DFT results

Q: What does r2SCAN+rVV10 give for the (110) surface of NiAl5 [P4/mmm] (9.9 Å film)?
A: The electron work function is 4.43 eV.

Q: What does r2SCAN+SOC give for the (110) surface plane of Ti-Rh-Pd compound Ti$_{3}$Rh$_{2}$Pd [P4/mmm] (6.1 Å film)?
A: The calculated energy band gap is 0.00 eV.